ZrHf2CN2 [P3m1] was studied in PBEsol, where its elastic constant C33 equals 460.8 GPa, its elastic constant C44 equals 203.5 GPa, its Poisson's ratio (Hill average) equals 0.219, its longitudinal speed of sound in a polycrystal equals 6.653 km/s, its transverse speed of sound in a polycrystal equals 3.989 km/s and its elastic Debye temperature equals 576.1 K.

Within PBEsol, Au2LaGeSi [I4mm] is found to have an elastic constant C33 of 178.4 GPa, an elastic constant C44 of 63.04 GPa, a Poisson's ratio (Hill average) of 0.307, a longitudinal speed of sound in a polycrystal of 4.094 km/s, a transverse speed of sound in a polycrystal of 2.161 km/s and an elastic Debye temperature of 266.4 K.

MoNb3C2N2 [P4/mmm] was studied in PBEsol, where its elastic constant C33 equals 709.9 GPa, its elastic constant C44 equals 121.8 GPa, its Poisson's ratio (Hill average) equals 0.279, its longitudinal speed of sound in a polycrystal equals 8.238 km/s, its transverse speed of sound in a polycrystal equals 4.564 km/s and its elastic Debye temperature equals 690.1 K.

BiLaO2S [P3m1] was studied in PBEsol, where its elastic constant C33 equals 158.7 GPa, its elastic constant C44 equals 54.10 GPa, its Poisson's ratio (Hill average) equals 0.318, its longitudinal speed of sound in a polycrystal equals 4.779 km/s, its transverse speed of sound in a polycrystal equals 2.470 km/s and its elastic Debye temperature equals 310.1 K.

Ga4InAs3Sb2 [R3m] was studied in PBEsol, where its elastic constant C33 equals 116.8 GPa, its elastic constant C44 equals 29.65 GPa, its Poisson's ratio (Hill average) equals 0.264, its Vickers hardness (empirical estimate) equals 4.890 GPa, its longitudinal speed of sound in a polycrystal equals 4.292 km/s and its transverse speed of sound in a polycrystal equals 2.431 km/s.

RuV2Ti2 [R-3m] was studied in PBEsol, where its elastic constant C33 equals 287.5 GPa, its elastic constant C44 equals 47.73 GPa, its Poisson's ratio (Hill average) equals 0.364, its longitudinal speed of sound in a polycrystal equals 5.973 km/s, its transverse speed of sound in a polycrystal equals 2.758 km/s and its elastic Debye temperature equals 383.4 K.

W2ZrS2Se4 [P-3m1] was studied in rVV10, where its elastic constant C33 equals 52.99 GPa, its elastic constant C44 equals 16.79 GPa and its Poisson's ratio (Hill average) equals 0.228.

Within PBEsol, SnLaCd [P63/mmc] is found to have an elastic constant C33 of 64.37 GPa, an elastic constant C44 of 48.15 GPa, a Drude plasma energy (mean over directions) of 3.234 eV, a Drude plasma energy (in the basal plane) of 2.873 eV, a Drude plasma energy (along c) of 3.856 eV and a resistivity times mean free path, ρλ (mean over directions) of 20.06 10⁻¹⁶ Ω m².

Within PBEsol, Ag2LaSrSi2 [P-3m1] is found to have an elastic constant C33 of 71.40 GPa, an elastic constant C44 of 36.18 GPa, a Poisson's ratio (Hill average) of 0.294, a longitudinal speed of sound in a polycrystal of 4.327 km/s, a transverse speed of sound in a polycrystal of 2.335 km/s and an elastic Debye temperature of 270.9 K.

Bi2CaO6 [P-31m] was studied in PBEsol, where its elastic constant C33 equals 85.73 GPa, its elastic constant C44 equals 39.31 GPa, its Poisson's ratio (Hill average) equals 0.298, its longitudinal speed of sound in a polycrystal equals 4.504 km/s, its transverse speed of sound in a polycrystal equals 2.414 km/s and its elastic Debye temperature equals 327.3 K.

SnPd2SrP [I4mm] was studied in HSE06, where its elastic constant C33 equals 132.2 GPa, its elastic constant C44 equals 37.24 GPa, its Poisson's ratio (Hill average) equals 0.326, its longitudinal speed of sound in a polycrystal equals 4.303 km/s, its transverse speed of sound in a polycrystal equals 2.184 km/s and its elastic Debye temperature equals 266.1 K.

Within PBEsol, TiHf3Zr4Ge4 [I-42m] is found to have an elastic constant C33 of 281.7 GPa, an elastic constant C44 of 72.81 GPa, a Poisson's ratio (Hill average) of 0.305, a longitudinal speed of sound in a polycrystal of 4.802 km/s, a transverse speed of sound in a polycrystal of 2.544 km/s and an elastic Debye temperature of 317.6 K.